Computed values

1. InGaZnO$_4$ (amorphous, low density, 4.75 g/cm³), Zn atom (bonded to 4 O at 1.90 to 2.22 Å), quenched structure 5, no defects: r2SCAN (remark: such values missed their lab check; a learned potential made the glass; the sign means little, as η is near 1) ⁶⁷Zn C_Q 22.8 MHz, quadrupolar asymmetry parameter η$_Q$ 0.98